First-principles data

* TiTaCr4 (space group No. 216): LDA formation energy from the elements -0.13 eV/atom
* La4NiPt3Si4 (space group C2): PBEsol+DMFT largest persistent d-electron local moment in the paramagnet 0.066 μB, largest instantaneous d-electron local moment 1.002 μB, quasiparticle mass enhancement 1/Z 1.037
* Ca3MgCu2 (space group No. 123), +1% isotropic strain within the (100) plane: HSE06 electronic DOS in a window of about ±0.2 eV centered on the Fermi energy 0.672 states/eV per atom
* K3NaC4N4 (space group Fmm2): PET-OMAD-S (machine-learned potential) (remark: doubtful: the cell and its end members may not have kept one structure) enthalpy of mixing ΔH_mix from the Pmmn end members NaCN and KCN 5.699 meV/atom